Calculated properties

Task: estimate the GFN1-xTB (tight binding) result for epsilon-Ti2N (P42/mnm) (remark: without LO-TO splitting).
Answer: highest Γ-point phonon frequency 358 cm⁻¹

Q: What does PBEsol give for VMoN2 (P-6m2) (+1% biaxial strain in the (0001) plane) (remark: without LO-TO splitting)?
A: The highest Γ-point phonon frequency is 633 cm⁻¹.

Q: What does PBE+D3(BJ) give for Bi$_2$S$_3$ (bismuth trisulfide) (R$\bar{3}$m) (remark: without LO-TO splitting)?
A: The highest Γ-point phonon frequency is 264 cm⁻¹.

Task: estimate the PET-MAD-S 1.6 (machine-learned potential) result for LaLiGa$_3$ (I$\bar{4}$m2) (remark: without LO-TO splitting).
Answer: highest Γ-point phonon frequency 357 cm⁻¹

Q: What does GFN1-xTB (tight binding) give for an atomically thin sheet of B$_2$PN (biaxially strained in plane by +3%) (remark: without LO-TO splitting)?
A: The highest Γ-point phonon frequency is 1030 cm⁻¹.

Q: What does PBE give for ordered K$_{0.5}$Na$_{0.5}$Cl (P$\bar{3}$m1) (under biaxial strain of -0.75% in the (0001) plane) (remark: without LO-TO splitting)?
A: The highest Γ-point phonon frequency is 198 cm⁻¹.

Task: estimate the CHGNet 0.3.0+D3(BJ) (machine-learned potential) result for Al$_4$Te$_2$SeS (P3m1) (under biaxial strain of -3% in the (0001) plane) (remark: without LO-TO splitting).
Answer: highest Γ-point phonon frequency 422 cm⁻¹

Q: What does MACE-MPA-0+D3(BJ) (machine-learned potential) give for HfSSe (P3m1) (under biaxial strain of -3.6% in the (0001) plane) (remark: without LO-TO splitting)?
A: The highest Γ-point phonon frequency is 332 cm⁻¹.

Q: What does PBE give for W$_2$SiC (P4/mmm) (remark: without LO-TO splitting)?
A: The highest Γ-point phonon frequency is 486 cm⁻¹.

Q: What does SevenNet-0 (machine-learned potential) give for YScGaN$_3$ (Imm2) (remark: without LO-TO splitting)?
A: The highest Γ-point phonon frequency is 567 cm⁻¹.

Q: What does PBEsol give for In$_2$SbCl (Pmn2$_1$) (-2% uniaxial deformation along [010]) (remark: without LO-TO splitting)?
A: The highest Γ-point phonon frequency is 217 cm⁻¹.

Q: What does MACE-MPA-0 (machine-learned potential) give for NbV$_3$O$_8$ (Cmmm) (remark: without LO-TO splitting)?
A: The highest Γ-point phonon frequency is 723 cm⁻¹.

Task: estimate the LAK result for PbSnSe$_2$ (R$\bar{3}$m) (remark: without LO-TO splitting).
Answer: highest Γ-point phonon frequency 138 cm⁻¹

Q: What does MACE-MPA-0 (machine-learned potential) give for LiAg (Pm$\bar{3}$m) (lattice parameters set to LiIn values) (remark: without LO-TO splitting)?
A: The highest Γ-point phonon frequency is 228 cm⁻¹.

Q: What does PBE give for δ-tungsten mononitride (remark: without LO-TO splitting)?
A: The highest Γ-point phonon frequency is 458 cm⁻¹.

Q: What does MACE-MPA-0 (machine-learned potential) give for Co$_2$Pd$_2$GeSi$_3$ (Pm) (remark: without LO-TO splitting)?
A: The highest Γ-point phonon frequency is 351 cm⁻¹.